Q: What does PBE give for orthorhombic TiNbSi<sub>4</sub> in F222?
A: The D(E) averaged from about 0.2 eV below to about 0.2 eV above E<sub>F</sub> is 0.256 states/eV per atom.

Q: What does r²SCAN+D3(BJ) give for trigonal W<sub>2</sub>Mo<sub>2</sub>S<sub>7</sub>Se in P3m1 (P = 0.5 GPa)?
A: The unit-cell edge length a is 3.181 Å, the unit-cell parameter c is 24.69 Å, the volumetric mass density is 6.624 g/cc, the nearest-neighbor distance averaged over all atoms is 2.412 Å, the shortest S–neighbor distance in the first coordination shell is 2.400 Å and the distance from S to its farthest first-shell neighbor is 2.407 Å.

Task: estimate the PBE result for NaBaTiBiO6 in F-43m, No. 216.
Answer: volume 13.7 Å³ per atom

Q: What does PET-MAD-S 1.6+D3(BJ) (machine-learned potential) give for Zn6STe5 in Cm (+2% biaxial strain in the (010) plane, other dimensions held)?
A: The strain energy is 8.198 meV atom⁻¹ and the average of the two in-plane principal stresses (tension taken as positive) is 2.345 GPa.

Task: estimate the PBEsol result for tetragonal VZn<sub>2</sub>Ge in P4/mmm (in the HfZn<sub>2</sub>Ge lattice).
Answer: D(E) averaged from about 0.2 eV below to about 0.2 eV above E<sub>F</sub> 0.975 states/eV per atom, Fermi velocity averaged over the Fermi surface 2.926 10⁵ m/s, spin polarisation in the vicinity of the Fermi level 56.89 % and largest local magnetic moment (spin contribution) 1.334 μ_B

Q: What does PBEsol give for trigonal TiNbAlC in P-3m1?
A: The D(E) averaged from about 0.4 eV below to about 0.4 eV above E<sub>F</sub> is 0.360 states/eV per atom.

Q: What does PBEsol give for rhombohedral Au<sub>2</sub>In<sub>3</sub>Sb in R3m (biaxial ε<sub>∥</sub> = +2%, (0001) plane)?
A: The calculated band gap is 0.00 eV.

Task: estimate the HSE06 result for a sheet of WMoO6 (remark: doubtful).
Answer: electron affinity (EA) 6.97 eV

Task: estimate the PBE result for orthorhombic ZrNbMn in Imma.
Answer: unit-cell edge length a 5.299 Å, length of lattice vector b 5.521 Å, unit-cell parameter c 7.092 Å, volumetric mass density 7.653 g/cc, nearest-neighbor distance averaged over all atoms 2.708 Å and shortest Nb–neighbor distance in the first coordination shell 2.608 Å

Q: What does PBEsol give for GaIn2BAs4 in Cm (at 4 GPa)?
A: The calculated band gap is 0.00 eV.

Q: What does PET-OMat-S (machine-learned potential) give for trigonal Sn<sub>2</sub>CGe in P3m1?
A: The E<sub>form</sub> is 0.64 eV atom⁻¹.

Task: estimate the PBE result for tausonite (strontium titanate) (remark: doubtful).
Answer: softest optical mode frequency at q = 0 (negative if unstable) -119.2 cm-1

Task: estimate the PET-OMat-S (machine-learned potential) result for tetragonal MgCu<sub>4</sub>O<sub>5</sub> in I-4m2 (remark: without LO-TO splitting).
Answer: ω<sub>max</sub>(Γ) 528 cm-1

Task: estimate the r²SCAN+rVV10 result for trigonal Y<sub>2</sub>AlN<sub>3</sub> in P-3m1 (P = 8 GPa).
Answer: average electron effective mass 0.28 m₀

Q: What does LDA (VWN) give for trigonal TiCoNi<sub>2</sub>Al<sub>2</sub> in P3m1 (biaxial ε<sub>∥</sub> = +2%, (0001) plane)?
A: The D(E) averaged from about 0.2 eV below to about 0.2 eV above E<sub>F</sub> is 0.829 states/eV per atom.

Q: What does PET-OMat-S (machine-learned potential) give for LaBi3 in Pm-3m?
A: The volume is 31.7 Å³ per atom.